DFT results

[r²SCAN] oxygen vacancy near the Al2O3/GaN(0001) interface, 3.6 Å into the amorphous Al2O3 from interface 1, the Ga face, (0001), of GaN against Al2O3, at a site bonded to 3 Al, Fermi level at the VBM of GaN, against O2 molecules (remark: one site in one model; not checked against measurements): formation energy, charge state +1 = 4.40 eV, formation energy, charge state 0 = 6.52 eV
[r²SCAN] Cl_O defect in a-In-Ga-Zn-O with a cation ratio of In:Ga:Zn = 1:3:6, charge +1, as a chloride ion, with Cl bonded to Zn at 2.30 Å, Zn at 2.39 Å, Zn at 2.54 Å, Zn at 2.74 Å (remark: a learned potential made the glass): highest harmonic vibrational frequency of the defect atoms (host fixed) = 237 cm-1, AIM charge q(Cl) of that atom = -0.63 e
[PBE0-D3(BJ)/SMD//B3LYP-D4 with no outer waters] solution-phase equilibrium C3H10N2 + [Co(H2O)6]²⁺ ⇌ [Co(C3H10N2)(H2O)4]²⁺ + 2 H2O (solvent: water), ligand, in any protonation state: 1,3-diaminopropane (remark: the same calculation in ωB97M-V/SMD missed its lab check; the method's mean absolute error on like measurements is 8.8 log units): lg K for complex formation at 25 °C = 12.3
[HSE06 ΔSCF on r2SCAN geometries] a-In-Ga-O (cation ratio In:Ga = 3:1), O atom (neighbours Ga at 1.84 Å (which has 4 O), In at 2.09 Å (6 O), In at 2.13 Å (5 O); 2.52 Å from the defect) at an O vacancy holding one H (charge +1; as H on metal; the missing O was bonded to 1 In and 2 Ga; nearest metals Ga at 1.7 Å, In at 2.2 Å, Ga at 2.4 Å, Ga at 2.7 Å and Ga at 3.5 Å) (remark: not checked against measurements; a learned potential made the glass; without the cell's charged background, about 0.2 eV higher per unit of positive charge): O 1s core-level binding energy shift relative to the O average in the defect-free film = -0.53 eV
[r2SCAN+rVV10 on rescaled r2SCAN geometries] RuSi in Pm-3m, chlorine interstitial, under 1 bar each of HCl and H2, if no compound forms (remark: not checked against measurements; the small cell strains the interstitial, raising its energy): log10 of the equilibrium concentration of dissolved Cl in atoms per host atom at 100 °C = -137.2, log10 of the equilibrium concentration of dissolved Cl in atoms per host atom at 400 °C = -78.3, log10 of the equilibrium concentration of dissolved Cl in atoms per host atom at 800 °C = -50.9
[r2SCAN+rVV10] one adsorbed Ru atom on an Mg(0001) substrate (remark: functionals disagree on its spin): nearest-neighbour distance to Mg at the saddle point for the most facile hop = 2.55 angstrom, height above the topmost atom of the clean surface at the saddle point of the lowest-barrier hop = 1.63 angstrom, magnitude of the adatom's Hirshfeld spin moment at the transition state of the lowest-barrier hop = 1.98 μB
[ωB97M-V//r2SCAN+rVV10] TiCl4 adsorbed on GaN(10-10), with one NH2 on each top Ga and one H on each top N, coverage 1.01 per nm², intact (remark: not checked against measurements): electronic adsorption energy ΔE_ads, exothermic negative = -1.98 eV
[r²SCAN] H-occupied O vacancy in amorphous Ga-Zn oxide with Ga:Zn = 2:1, mean over sites (remark: a learned potential made the glass; not checked against measurements; leaves out levels buried in the valence band, so may be too shallow; some of its traps are shallow in r2SCAN, and may ionise in a larger cell): occupied defect Kohn–Sham eigenvalue relative to the CBM, charge -1 = -0.98 eV
[HSE] NH2 at an sulfur site in freestanding monolayer 2H-WS2: maximum stable defect charge q_max = 1 e, smallest stable q (signed) = -1 e
[r2SCAN with HSE06 band edges] ferroelectric orthorhombic HfO2, lead substitutional on hafnium, with the pure elements as reservoirs (remark: not checked against measurements): formation energy for E_F in the middle of the band gap = 8.96 eV, lowest-formation-energy charge state at midgap = -2 e
[r2SCAN + transition-state theory with a kT/h prefactor] intact Si–O bond near the amorphous ZrO2/amorphous SiO2 interface, 1.4 Å into the amorphous SiO2 from interface 1, total charge 0, reaction: Si-O + H2 → Si-H + H-O (remark: one path at one site in one model; not checked against measurements): log₁₀ of the forward reaction rate (s⁻¹) including zero-point energy at 125 °C = -38.7, log₁₀ of the forward reaction rate (s⁻¹) including zero-point energy at 400 °C = -17.4
[scalar-relativistic r2SCAN] isolated neutral B–W diatomic system, lowest electronic state found, head-on collision, by centre-of-mass energy (remark: not checked against measurements): internuclear separation at closest approach for E = 1000 eV = 0.4152 angstrom, internuclear separation at closest approach for E = 3000 eV = 0.271 angstrom
[r2SCAN with semicore states] amorphous In-Ga-Zn oxide (In:Ga:Zn = 1:1:2), Ga atom (bonded to 5 O at 1.85 to 2.14 Å), defect-free, quenched sample 5 (remark: such values missed their lab check; a learned potential made the glass): ⁷¹Ga NMR quadrupolar coupling parameter C_Q = -21.6 MHz
[LAK on r2SCAN geometries] reduced-density amorphous InGaZnO4 (ρ = 5.53 g cm⁻³), In atom (bonded to 5 O at 2.09 to 2.17 Å), defect-free, quenched sample 3 (remark: such values missed their lab check, which had only other elements; a learned potential made the glass): C_Q(¹¹⁵In) = -164 MHz
[r2SCAN-D4//ωB97X-D3(BJ)] the gas-phase dissociative ionization e⁻ + Mo(acac)2 → Mo(acac)⁺ + acac + 2 e⁻, acac: acetylacetonato (remark: not checked against measurements): minimum energy thermochemically required for the reaction at 0 K = 10.78 eV
[r2SCAN + T-matrix and Boltzmann transport] cubic GaAs, chromium substitutional on gallium, charge -1, 4 unpaired electrons, no free-carrier scattering, 1e20 defects/cm³ (remark: this method missed its lab check on dopants that give free carriers; leaves out scattering by the defect's spin or reorientation; rough, as its electronic state depends on the k-points; sensitive to a small gap between the defect's levels): mean phonon-defect scattering rate at 0.5 THz (mass perturbation only) = 0.00071 ns⁻¹, mean phonon-defect scattering rate at 1 THz (mass perturbation only) = 0.013 ns⁻¹, mean phonon-defect scattering rate at 1.5 THz (mass perturbation only) = 0.10 ns⁻¹, mean phonon-defect scattering rate at 2 THz (mass perturbation only) = 0.73 ns⁻¹, mean phonon-defect scattering rate at 3 THz (mass perturbation only) = 3.5 ns⁻¹, mean phonon-defect scattering rate at 4 THz (mass perturbation only) = 0.55 ns⁻¹
[rev-vdW-DF2] solid Si8H8O12 (SMILES O1[SiH]2O[SiH]3O[SiH]4O[SiH]1O[SiH]1O[SiH](O2)O[SiH](O3)O[SiH](O4)O1), molecular crystal, space group R-3, 1 formula unit per primitive cell (remark: this method missed its lab check on differences between like compounds; melting and decomposition are ignored; this functional's sublimation energies depend on the pseudopotentials): log₁₀(P_sat/Pa) at 25 °C = -4.1, log₁₀(P_sat/Pa) at 125 °C = 0.8, log₁₀(P_sat/Pa) at 175 °C = 2.4, log₁₀(P_sat/Pa) at 225 °C = 3.6, sublimation temperature at 1 Torr vapor pressure = 439 K
[r²SCAN] asymmetric Σ33 CSL boundary in bcc Mo with interstitial O, planes (-2 -13 5)/(-3 -3 2), misorientation 33.6°, site ranked 18 of 90 from the most stable by a learned potential, 0.72 solute atoms per nm² (remark: not checked against measurements): solute segregation energy with respect to the most stable solute site in bulk Mo (negative for attraction) = -2.03 eV
[r2SCAN+rVV10 on rescaled rev-vdW-DF2 geometries] single Hf-for-Al substitution in the terminating Al plane of RuAl(100) (remark: the same calculation in rev-vdW-DF2 missed its lab check on pure metals): ΔE_sub (Hf from Hf(s), Al to Al(s)) = -0.04 eV, segregation energy relative to the equivalent site 5.8 Å below the surface (negative if this site is favored) = 0.43 eV
[RPBE//rev-vdW-DF2] CH3CH2CH2CH2/Rh(111) (remark: the same calculation in rev-vdW-DF2 missed its lab check): formation energy with CH4(g) and H2(g) as reference states = 3.51 eV
[scalar-relativistic r2SCAN] an isolated pair of neutral Rb and Tl atoms, lowest electronic state found, spin-unrestricted: number of spin-up minus spin-down electrons with the atoms 1.4 Å apart = 2, number of spin-up minus spin-down electrons with the atoms 1.5 Å apart = 2, number of spin-up minus spin-down electrons with the atoms 1.6 Å apart = 2, number of spin-up minus spin-down electrons with the atoms 1.8 Å apart = 2, number of spin-up minus spin-down electrons with the atoms 2 Å apart = 2, number of spin-up minus spin-down electrons with the atoms 2.2 Å apart = 2
[PBEsol on rescaled r2SCAN geometries] NiAl in Pm-3m, unsupported (110) film with a thickness of 0.61 nm, made, 3 atomic layers, with 8.6 F atoms/nm² adsorbed in an ordered layer on the top face, 300 K, current along [001] (remark: not checked against measurements): width-normalised ballistic conductance for a chemical potential shift of -0.2 eV = 6.08 G₀/nm, width-normalised ballistic conductance for a chemical potential shift of -0.1 eV = 5.99 G₀/nm, width-normalised ballistic conductance for a chemical potential shift of +0.1 eV = 7.28 G₀/nm, width-normalised ballistic conductance for a chemical potential shift of +0.2 eV = 6.91 G₀/nm
[LDA + Kubo-Greenwood on PBEsol geometries] TiSi2 in Fddd, random distribution of Si on the Ti sublattice, 11.9 per 100 lattice sites, or 36% of the Ti sites, atoms at rest, averaged over directions (remark: not checked against measurements; the lattice partly rebuilt itself on relaxing; a cell changed shape, which a film might not allow; not fully relaxed): residual resistivity ρ_0 = 123 micro-ohm cm, ρ_res/c (c = defect concentration) = 10 μΩ cm per % of sites
[r2SCAN with HSE06 band edges] sinoite (Si2ON2), arsenic interstitial (remark: a lower state may be missing; a further charge may be stable): most positive thermodynamically stable charge state = 3 e, lowest value of q among the stable charge states = -3 e